Computed values

At the r2SCAN+rVV10 level, the reaction SiH2Cl2(g) → SiHCl2* + H* (dissociative adsorption) at the two atoms of one dimer (bare Si and bare Si) on clean Si(001)-2×1 with one Ge atom just underneath the site (lateral cell area of 2.36 nm²) shows a ZPE(TS) − ZPE(adsorbed state) of -0.02 eV, a zero-point energy correction to the transition-state energy relative to the separated reactants of -0.01 eV, a ZPE correction to the adsorption energy of the unreacted adsorbed state of 0.01 eV and a ΔE_ZPE of the product state, referenced to the separated reactants of 0.02 eV.
According to r2SCAN+rVV10, the etch step (*Ge)2(*GeF)SiF + HF(g) → (*Ge)2SiF2 + *GeHF (HF breaking the Si-Ge dimer bond; Ge in place of three of the site's Si neighbours) on F-terminated Si(100)-(2×1), one F per dimer atom (A = 1.18 nm² per surface cell) has a ΔE_ZPE for the barrier measured from the adsorbed state of -0.08 eV, a zero-point energy correction to the transition-state energy, relative to the separated reactants of 0.00 eV, a ZPE correction to the adsorption energy before reaction of 0.08 eV and a zero-point contribution to the reaction energy, referenced to the separated reactants and taken to the product of 0.03 eV.
According to r2SCAN+rVV10, the etch step (*O)2SiF(OH) + HF(g) → (*O)SiF2(OH) + *OH (HF breaking the Si-O back bond) on a-SiO2, surface OH number density = 4.1 per nm² (1.45 nm² cell, Si site starting with one 1.59 Å bond to F and 1.59, 1.61 and 1.63 Å bonds to O) (remark: one patch of a glass that a learned potential made; one site of one small amorphous model; the reference surface relaxed to a lower form; the surface is metastable, as it has a lower form) has a ΔE_ZPE for the barrier measured from the adsorbed state of -0.06 eV, a zero-point energy correction to the transition-state energy, relative to the separated reactants of 0.02 eV, a ZPE correction to the adsorption energy before reaction of 0.08 eV and a zero-point contribution to the reaction energy, referenced to the separated reactants and taken to the product of 0.08 eV.